amorphous oxide with a metal composition of In:Ga:Zn = 5:1:3, In atom (bonded to 5 O at 2.02 to 2.34 Å), defect-free, quenched sample 5 / LAK on r²SCAN geometries (remark: such values missed their lab check, which had only other elements; a learned potential made the glass) / ¹¹⁵In nuclear quadrupole coupling constant (C_Q): -337 MHz
amorphous In-Ga-Zn oxide (In:Ga:Zn = 2:1:3), In atom (with a share of the trapped electrons; neighbours O at 2.16, 2.18, 2.23 and 2.39 Å; nearest metal Zn at 2.67 Å; 2.56 Å from the defect) at an O vacancy holding one H (charge -1; as H on metal; the missing O was bonded to 3 In; nearest metals In at 2.1 Å, In at 2.6 Å, In at 2.6 Å, Ga at 2.6 Å and Ga at 3.1 Å) / r2SCAN meta-GGA (remark: such values missed their lab check, which had only other elements; a learned potential made the glass; the structure isn't a minimum in HSE06; it may ionize in a larger cell; metals trap two of the electrons, and in HSE06 such forms are almost never as stable as charge +1) / ¹¹⁵In nuclear quadrupole coupling constant (C_Q): -306 MHz / quadrupolar asymmetry parameter ηQ: 0.37
indium zinc oxide (amorphous, 2 In per 1 Zn), In atom (with a share of the trapped electrons; neighbours O at 2.16, 2.16, 2.29 and 2.34 Å; nearest metal In at 3.08 Å; 2.77 Å from the defect) at interstitial H (charge -1; as a hydroxyl; nearest metals Zn at 2.3 Å, In at 2.5 Å, In at 2.7 Å, In at 2.8 Å and In at 2.9 Å) / r2SCAN meta-GGA (remark: such values missed their lab check, which had only other elements; a learned potential made the glass; it may ionize in a larger cell; metals trap two of the electrons, and in HSE06 such forms are almost never as stable as charge +1; the sign means little, as η is near 1) / ¹¹⁵In nuclear quadrupole coupling constant (C_Q): 219 MHz / quadrupolar asymmetry parameter ηQ: 0.81
a-In2O3, In atom (bonded to 5 O at 2.12 to 2.20 Å), defect-free, quenched sample 7 / LAK on r²SCAN geometries (remark: such values missed their lab check, which had only other elements; a learned potential made the glass) / ¹¹⁵In nuclear quadrupole coupling constant (C_Q): 290 MHz
indium gallium oxide (amorphous, 1 In per 5 Ga), In atom (bonded to 6 O; to 5 O without the defect; 2.86 Å from the defect) at an O vacancy holding two H (charge +2; as one H on metal and a hydroxyl; the missing O was bonded to 1 In and 2 Ga; nearest metals Ga at 1.8 Å, Ga at 1.9 Å, In at 2.3 Å, Ga at 3.1 Å and Ga at 3.3 Å) / LAK on r²SCAN geometries (remark: such values missed their lab check, which had only other elements; a learned potential made the glass) / ¹¹⁵In nuclear quadrupole coupling constant (C_Q): -184 MHz
InGaZnO4 (amorphous, quench rate = 3 K/ps), In atom (bonded to 5 O; 3.26 Å from the defect) at interstitial H (charge -1; as H on metal; nearest metals Zn at 1.6 Å, Ga at 1.7 Å, Zn at 3.0 Å, Ga at 3.2 Å and In at 3.3 Å) / HSE06 on r²SCAN geometries (remark: such values missed their lab check, which had only other elements; a learned potential made the glass; usually not the lowest form at this charge) / ¹¹⁵In nuclear quadrupole coupling constant (C_Q): 188 MHz
amorphous In-Ga oxide (In:Ga = 1:2), In atom (neighbours O at 2.01, 2.13, 2.14, 2.18 and 2.53 Å; nearest metal Ga at 3.06 Å; 3.88 Å from the defect) at an O vacancy (charge +2; the missing O was bonded to 2 In and 2 Ga; nearest metals In at 2.0 Å, Ga at 2.3 Å, Ga at 2.4 Å, In at 2.5 Å and In at 3.5 Å) / HSE06 on r²SCAN geometries (remark: such values missed their lab check, which had only other elements; a learned potential made the glass) / ¹¹⁵In nuclear quadrupole coupling constant (C_Q): -380 MHz / quadrupolar asymmetry parameter ηQ: 0.32
indium zinc oxide (amorphous, 5 In per 1 Zn), In atom (bonded to 6 O; 3.94 Å from the defect) at an O vacancy holding one H (charge -1; as H on metal; the missing O was bonded to 4 In; nearest metals In at 2.0 Å, In at 2.2 Å, In at 2.3 Å, In at 2.4 Å and Zn at 3.3 Å) / r2SCAN meta-GGA (remark: such values missed their lab check, which had only other elements; a learned potential made the glass; it may ionize in a larger cell; metals trap two of the electrons, and in HSE06 such forms are almost never as stable as charge +1) / ¹¹⁵In nuclear quadrupole coupling constant (C_Q): 195 MHz / quadrupolar asymmetry parameter ηQ: 0.45